Simulation summary

HISS gives ZnCrP2O7 (space group P1) a largest local spin magnetic moment μ_spin of 3.341 Bohr magnetons.
HISS predicts that Ag2FeInO4 (space group C2/m) has a largest local spin magnetic moment μ_spin of 4.267 Bohr magnetons.
DFT (LDA) predicts that CdMnSe2 (space group Pmm2) (remark: not the ground state) has a largest local spin magnetic moment μ_spin of 4.544 Bohr magnetons.
hybrid DFT (HSE06) gives ordered MnS0.4Te0.6 (space group R3m) (remark: not the ground state) a largest local spin magnetic moment μ_spin of 4.663 Bohr magnetons.